According to RPBE ΔSCF on r2SCAN+rVV10 geometries, a surface Mo atom (bonded to 10 Mo, and to Br of the adsorbate; level with the adsorbate-free surface's top heavy atom; one of 4 alike) beside intact adsorbed HfBr4 on bare Mo(110) (coverage 0.89 per nm²) (remark: its lab check passed, but had no case like this; partly dissociated, with a bond stretched by over 18%) has a Mo 3d5/2 binding energy (referenced to the Fermi level, calibrated to one measured line) of 227.67 eV and a XPS chemical shift of Mo 3d5/2 from the substrate component of -0.23 eV.